Task: estimate the EAM (force field) result for L10 NiPt (P4/mmm) (remark: without LO-TO splitting).
Answer: ω_max(Γ) 245 cm⁻¹

Q: What does TPSS give for Zr₄C₂TeSe (P6̄m2)?
A: The formation energy per atom is -1.2 eV/atom.